crystal & system & functional & remark & Arrhenius activation energy of the reaction from the adsorbed state (250 °C) [eV] & log10 of the rate constant of the reaction from the adsorbed state in s⁻¹ (250 °C) & log10 of the reverse rate constant in s⁻¹ (250 °C) & log10 of the reaction probability per collision (250 °C) \\
\hline
amorphous SiO2 with 4.1 OH per nm² & reaction [C4H10O3P]* + Mo(cht)(CO)3 → [C4H10O3P]Mo(cht)(CO)2* + CO (Mo(cht)(CO)3 = tricarbonyl(cycloheptatriene)molybdenum) at a full inhibitor layer of butylphosphonic acid (bound by BuPO3H2 + OH* → PC4H10O3* + H2O; 3.4 per nm²), 1.45 nm² cell, gas at 10 Pa & transition-state theory on optB88-vdW//r²SCAN+rVV10 & not checked against measurements; a spectator ligand has slipped on or left its metal; an unconfirmed saddle; one patch of a glass that a learned potential made; the slab has a lower form; with estimated vibrations & 1.59 & -2.7 & 8.7 & -14.4 \\